Calculated properties

crystal & space group & case & functional & result \\
\hline
BaPbPI & Pmm2 & at 0.5 GPa & PBE & volume 47 Å³/atom \\
Al$_4$NP$_3$ & R3m & - & PBE & energy of formation -0.6 eV/atom \\
LuLaRu$_6$Si$_4$ & P6/mmm & at 3 GPa & PET-OMAD-S (machine-learned potential) & volume 16 Å³/atom \\
BaPd$_2$CSe & P4mm & -1% biaxial strain in the (100) plane & LDA & density of states within about 0.2 eV of the Fermi level 0.349 states/eV per atom \\
LuHg & Pm-3m & on the lattice of LuAu & vdW-DF-cx & bulk modulus 134 GPa \\
Rb4MgFe3F12 & C222 & - & PBE+U & largest spin moment on one atom 3.800 μB \\
Al2SeS & P-6m2 & on the lattice of Ga2SeS & PBE+D3(BJ) & lowest optical phonon at the zone centre (negative if imaginary) 30.88 cm⁻¹; mean electronic relative permittivity 6.519 \\
ordered Sc$_{0.5}$In$_{0.25}$Al$_{0.25}$N & C2/m & +4.5% shear strain between [010] and [100] & PBE & mean distance to the nearest neighbour 2.142 Å; shortest distance from N to its first shell of neighbours 2.093 Å; longest distance from N to its first shell of neighbours 2.354 Å \\
MgCdCl4 & - & sheet & PBE & electron affinity 3.8 eV \\
TaTiCo$_6$ & P-6m2 & - & MACE-MPA-0 (machine-learned potential) & lowest optical phonon at the zone centre (negative if imaginary) 93.44 cm⁻¹ \\
ordered Cs$_{0.5}$Rb$_{0.5}$SrCl$_3$ & Amm2 & -1% biaxial strain in the (001) plane & r2SCAN & theoretical band gap 6.0 eV \\
LaPt$_5$ & P6/mmm & - & rSCAN & density of states within about 0.2 eV of the Fermi level 0.694 states/eV per atom \\